Simulation summary

## In2Mg6N (#123)
r²SCAN results
density of states within about 0.4 eV of the Fermi level: 0.294 states/eV per atom

## Fe3Pt2Ni3 (P4mm), neutral Pt vacancy (next to 8 Fe and 4 Ni), 32-atom cell
r²SCAN results
density of states within about 0.4 eV of the Fermi level: 0.742 states/eV per atom
spin polarisation near the Fermi level: -60.26 %
net spin moment of the cell: 48.03 μB
largest spin moment on one atom: 3.261 μB

## CoIr2Mn (#123)
r2SCAN+rVV10 results
density of states within about 0.4 eV of the Fermi level: 0.979 states/eV per atom
spin polarisation near the Fermi level: 13.29 %
largest spin moment on one atom: 3.312 μB

## Rh6LaSi3Sb (#187), v(Si) (q = 0), supercell size: 33 atoms
OFR2 results
density of states within about 0.4 eV of the Fermi level: 0.445 states/eV per atom

## Zr6CN2 (#162)
r2SCAN+D3(BJ) results
density of states within about 0.4 eV of the Fermi level: 0.748 states/eV per atom

## V4NbTi (#216), Zr(Nb), 1 of 4 replaced
r2SCAN+SOC results
density of states within about 0.4 eV of the Fermi level: 1.729 states/eV per atom

## Ca6MoO8 (I4/mmm), Cu substituting for Ca, 1 in 12
HSE results
density of states within about 0.4 eV of the Fermi level: 0.011 states/eV per atom
net spin moment of the cell: 3 μB
largest spin moment on one atom: 1.254 μB

## Ti3TaSi2Ge2 (#25), Ta(Ge) (q = 0) (site 1 of 2), supercell size: 32 atoms
HSE results
density of states within about 0.4 eV of the Fermi level: 0.453 states/eV per atom

## Zr5Ti2N7 (I4/mmm)
vdW-DF3-opt2 results
density of states within about 0.4 eV of the Fermi level: 0.392 states/eV per atom

## Zr4RhCo (I422), Hf substituting for Zr, 1 in 16
HSE results
density of states within about 0.4 eV of the Fermi level: 0.790 states/eV per atom

## Pt3TaMg2 (#123), Cd(Mg), 1 of 8 replaced
r²SCAN results
density of states within about 0.4 eV of the Fermi level: 0.406 states/eV per atom

## Co4Pt6Ni2Cu3Au (P1)
r²SCAN results
density of states within about 0.4 eV of the Fermi level: 0.714 states/eV per atom
spin polarisation near the Fermi level: -53.90 %
largest spin moment on one atom: 2.127 μB

## RhV7 (#229), Cu(Rh), 1 of 4 replaced
r²SCAN results
density of states within about 0.4 eV of the Fermi level: 1.240 states/eV per atom

## Nb6MoCr (I4/mmm)
HSE03 results
density of states within about 0.4 eV of the Fermi level: 0.970 states/eV per atom

## MnW2B4 (Immm)
r²SCAN results
density of states within about 0.4 eV of the Fermi level: 0.424 states/eV per atom
spin polarisation near the Fermi level: 18.69 %
largest spin moment on one atom: 3.017 μB

## Pt4BaSi4 (#87)
r²SCAN results
density of states within about 0.4 eV of the Fermi level: 0.255 states/eV per atom